{"compound": "rhombohedral CaSc₂ZrO₆", "space_group": "R3, rhombohedral", "system": "under 7.5 GPa", "method": "r2SCAN", "static dielectric constant ε_0": 16}
{"compound": "rhombohedral ordered Sc₀.₅Ga₀.₅N", "space_group": "R3m, rhombohedral", "method": "r2SCAN", "static dielectric constant ε_0": 12}
{"compound": "monoclinic Zn₃PI₃", "space_group": "Pm, monoclinic", "method": "PBEsol", "static dielectric constant ε_0": 9}
{"compound": "orthorhombic RbBeCl₃", "space_group": "Cmc2₁, orthorhombic", "system": "under uniaxial strain of +0.8% in the [001] direction", "method": "r2SCAN", "static dielectric constant ε_0": 5}
{"compound": "orthorhombic Ca₂MgBiAs", "space_group": "Cmc2₁, orthorhombic", "method": "PBEsol", "remark": "doubtful", "static dielectric constant ε_0": 21}
{"compound": "cubic CdHe₂TiF₆", "space_group": "Fm-3m, cubic", "method": "LDA", "static dielectric constant ε_0": 7}
{"compound": "Pb2MgN6C6O6", "space_group": "R-3", "method": "PBEsol", "remark": "doubtful: the cell isn't fully relaxed", "static dielectric constant ε_0": 24}
{"compound": "Ga3AlP2As2", "space_group": "P3m1", "system": "+1.6% uniaxial strain along [1-100]", "method": "PBEsol", "remark": "doubtful", "static dielectric constant ε_0": 13}
{"compound": "tetragonal ordered SrS₀.₇₅Se₀.₂₅", "space_group": "P4/mmm, tetragonal", "system": "under 0.5 GPa", "method": "PBEsol", "static dielectric constant ε_0": 12}
{"compound": "tetragonal MgCdSi₂As₄", "space_group": "I-4, tetragonal", "system": "under uniaxial strain of +1.2% in the [110] direction", "method": "PBEsol", "remark": "doubtful", "static dielectric constant ε_0": 14}
{"compound": "monoclinic NaGaSTe", "space_group": "Cc, monoclinic", "method": "PBEsol", "static dielectric constant ε_0": 10}
{"compound": "triclinic In₂P₂S₂TeSe₅", "space_group": "P1, triclinic", "method": "PBEsol", "remark": "doubtful", "static dielectric constant ε_0": 12}